DFT results

Compound & Symmetry & Functional & Enthalpy of formation [eV atom⁻¹] \\
\hline
RhMgLi2O4 & P2/m & r2SCAN meta-GGA & -1.9 \\
AlAc2N3 & Cmce & r2SCAN meta-GGA & -1.4 \\
WTiAgO6 & C2/c & r2SCAN meta-GGA & -2.1 \\
ZnPb2TeO6 & C2/m & r2SCAN meta-GGA & -1.3 \\
Bi3RbO4Cl2 & Amm2 & r2SCAN meta-GGA & -1.5 \\
Y3ScGa2 & Ibam & r2SCAN meta-GGA & -0.5 \\
TcHgCs2Cl6 & R-3m & r2SCAN+rVV10 & -1.5 \\
BaSrMgAg & Amm2 & r2SCAN meta-GGA & -0.1 \\
AlZnNb & Imma & r2SCAN meta-GGA & -0.4 \\
LaTlTeSe & R3m & r2SCAN+rVV10 & -1.5 \\
Ag2AuBr6 & P21/c & r2SCAN+rVV10 & -0.3 \\
AgSiF5 & C2/c & r2SCAN meta-GGA & -2.8 \\